When tetragonal TaIr2 (101) (I41/amd) (7.7 Å thick) is calculated with HSE06 hybrid DFT, the calculated band gap is 0.00 eV. We ran HISS on the (100) surface of ZrTiAs (I4/mmm) (7.5 Å film) and found that its calculated band gap is 0.00 eV.